When the 12 In atoms in a-InZnO (In:Zn = 1:5) (quenched sample no. 2, free of defects) is calculated with HSE06 on r2SCAN geometries (remark: such values missed their lab check, which had only other elements; a learned potential made the glass), the mean size of the quadrupole coupling C_Q of ¹¹⁵In (over all) is 150 MHz, the mean size of the quadrupole coupling C_Q of ¹¹⁵In (over the 8 bonded to 5 O) is 159 MHz and the mean size of the quadrupole coupling C_Q of ¹¹⁵In (over the 4 bonded to 6 O) is 133 MHz.
We ran harmonic transition-state theory on r2SCAN+rVV10//rev-vdW-DF2 on NH2NH* → NH2* + NH* on Cu(111) (remark: the same calculation in rev-vdW-DF2 missed its lab check on barriers) and found that its log10 of the forward rate constant in s⁻¹ (200 °C) is 3.4, its log10 of the forward rate constant in s⁻¹ (300 °C) is 5.2, its log10 of the forward rate constant in s⁻¹ (400 °C) is 6.5 and its log10 of the backward rate constant in s⁻¹ (300 °C, per site at unit coverages) is -2.8.
When the reaction Si-O + CH3OH → Si-OCH3 + H-O of one molecule with one Si-O bond in methylated silica glass (SiCOH) with three Si atoms for every two methyl groups (simulation cell Si27C18O45H54) (one typical site, d(Si–O) = 1.62 Å, ∠Si–O–Si = 139°, attacked Si coordination 4 O, leaving O coordination 2 Si, molecule not yet present) is calculated with r2SCAN+rVV10 (remark: the glass is a bond-switching model), the Bader charge of the attacked Si is 3.26 e and the Bader charge of the leaving O is -1.65 e.
When Ti(C6H6)2 adsorbed on Si-terminated C54-TiSi2(111) precovered with 17.6 Si per nm² (1.82 nm² cell) is calculated with RPBE//rev-vdW-DF2 (remark: the same calculation in rev-vdW-DF2 missed its lab check on clean surfaces; the layer is metastable), the adsorption energy (negative if bound) is 0.13 eV and the change in adsorption energy from the clean surface (positive if weaker) is -0.11 eV.
When a Se_C center in β-silicon carbide (defect charge +1, spin magnetic moment 1 μ_B) is calculated with r2SCAN + T-matrix (remark: not checked against measurements; the defect's scattering is probably a little low; a weak resonance can come from the cell's size; leaves out scattering by the defect's spin or reorientation; sensitive to a small gap between the defect's levels), the resonant phonon-scattering frequency is 5.1 THz.
We ran LAK on r2SCAN geometries on an O atom (bonded to 1 In and 2 Ga; 2.61 Å from the defect) at an O vacancy holding two H (charge +2; as one H on metal and a hydroxyl; the missing O was bonded to 2 In, 1 Ga and 1 Zn; nearest metals In at 2.0 Å, Zn at 2.1 Å, Ga at 2.3 Å, In at 2.8 Å and Zn at 3.2 Å) in amorphous InGaZnO4 (remark: such values missed their lab check; a learned potential made the glass) and found that its quadrupole coupling C_Q of ¹⁷O is 6.05 MHz.
When an In atom (bonded to 6 O; 3.53 Å from the defect) (the lower in coupling of 2 such) at interstitial H (charge -1; as H on metal; nearest metals Ga at 1.6 Å, In at 1.8 Å, Ga at 3.3 Å, In at 3.3 Å and In at 3.5 Å) in amorphous In-Ga oxide (In:Ga = 1:1) is calculated with LAK on r2SCAN geometries (remark: such values missed their lab check, which had only other elements; a learned potential made the glass; usually not the lowest form at this charge; includes a lasting rearrangement of the glass), the quadrupole coupling C_Q of ¹¹⁵In is -316 MHz.
We ran ωB97M-V//r2SCAN+rVV10 on the reaction Si-H* + B2H6 → Si-B2H5* + H2 (ligand exchange on a hydrogen-ended surface) on Si(100)-(2×1), with one H on each dimer atom (1.18 nm² cell) (remark: not checked against measurements; other bonds change too) and found that its activation barrier (from the adsorbed state) is 1.51 eV, its transition-state energy (relative to the separated reactants) is 1.25 eV, its reverse barrier (from the adsorbed products) is 1.27 eV and its overall barrier (largest rise from any state to a later one, desorption included) is 1.53 eV.
When the reaction YCl2Br⁺(g) → YClBr(g) + Cl⁺(g) is calculated with ωB97M-V//ωB97X-D3(BJ) (remark: not checked against measurements), the dissociation energy at 0 K is 8.17 eV.
We ran PBE0-D3(BJ) on gaseous Cd(NH2)2 and found that its Cd-N distance (centre to ligand) is 2.005 Å, its intrinsic atomic orbital charge on the central Cd is 1.26 e and its Bader charge on the central Cd is 0.98 e.
We ran harmonic transition-state theory on optB88-vdW//rev-vdW-DF2 on Al(CH3)3I* + ScI2* -> Al(CH3)2I* + Sc(CH3)I2* on Al/Sc-terminated Al3Sc (111) (remark: the same calculation in rev-vdW-DF2 missed its lab check on barriers; the saddle is only one stage's, and another may be higher; DFT didn't follow the whole path) and found that its log10 of the backward rate constant in s⁻¹ (300 °C, per site at unit coverages) is 6.8.
When a free-standing (-111) film of 5 cation layers cut from monoclinic (P21/c) HfO2 (with 4 HF taken up on each face per 44 Å² cell) is calculated with r2SCAN+rVV10 (remark: the same calculation in HSE06 missed its lab check; sensitive to the arrangement of H; the k-mesh can miss a band edge), the ionisation energy (from the bulk band edge, mean of both faces) is 6.66 eV.
We ran r2SCAN+rVV10 with PBEsol's Born charges and ε∞ on NaTaO3 with the perovskite structure ((001) film at +3% biaxial strain, space group Cc, pseudocubic axes a ≤ b, single domain at 0 K and fixed strain) (remark: this method missed its lab check; the field probably drives it into or near another form; the cell is polar, so this may be a frozen ferroelectric's response; the soft mode is very sensitive to the pseudopotentials) and found that its permittivity between fields of ±1 MV/cm (normal to the film) is 66.1, its polarization induced by 1 MV/cm (normal to the film, in the stiffer sense) is 4.47 μC/cm² and its energy density stored at 1 MV/cm (normal to the film, in the stiffer sense) is 2.06 J/cm³.
We ran ωB97X-D3(BJ) on gaseous SOCl2⁻ (doublet, anion of: thionyl chloride) and found that its Hirshfeld charge on the S atom is 0.26 e, its Hirshfeld charge on the O atom is -0.28 e, its Hirshfeld charge on each Cl atom is -0.49 e, its Hirshfeld spin population on the S atom is 0.59, its Hirshfeld spin population on the O atom is 0.35 and its Hirshfeld spin population on each Cl atom is 0.03.
We ran ωB97M-V//PBE0-D3(BJ) on the gas-phase reaction AlCl2(NEtMe) → AlCl2 + NEtMe (remark: not checked against measurements) and found that its bond dissociation enthalpy at 298 K is 391.8 kJ/mol, its Gibbs energy of reaction at 298 K and 1 bar is 336 kJ/mol, its Gibbs energy of reaction at 500 K and 1 bar is 297 kJ/mol and its Gibbs energy of reaction at 700 K and 1 bar is 260 kJ/mol.
We ran GGA-PBEsol on the step along [-111] on the (211) surface of Mo in Im-3m (unreconstructed, one layer high, from the vicinal (312) surface with terraces 6.6 Å wide) (remark: the same calculation in r2SCAN+rVV10 missed its lab check) and found that its step formation energy per period is 173 meV and its step formation energy per length is 64.0 meV/Å.